Calculated properties

| compound | symmetry | case | method | result |
|---|---|---|---|---|
| 1T-VSe2 | - | - | HSE06 | net magnetic moment μ 0.40 μB/atom |
| cubic TaKSe3 | Pm-3m, no. 221 | - | HSE06 | theoretical Eg 0.00 eV |
| monoclinic AlScGaInO6 | Cm, no. 8 | +3% [010] uniaxial strain | r2SCANh | theoretical Eg 3.90 eV |
| orthorhombic ordered InP0.375As0.625 | Amm2, no. 38 | Amm2 chemical order, 42% hetero-pairs | SevenNet-0 (machine-learned potential) | volume per atom 28.3 Å³/atom |
| orthorhombic ordered In0.6Al0.4P0.4Sb0.6 | Imm2, no. 44 | - | PBE | volume per atom 29.7 Å³/atom |
| HfTi4Cr2N7 | R3m | - | r²SCAN | net magnetic moment μ 0.33 μB/atom |
| monoclinic ordered Ge0.5Si0.5O2 | Pc, no. 7 | +1% [010] uniaxial strain | CHGNet 0.3.0+D3(BJ) (machine-learned potential) | volume per atom 14.5 Å³/atom |
| ScZrTaV | Pmm2 | - | MACE-MPA-0 (machine-learned potential) | formation enthalpy 0.28 eV per atom |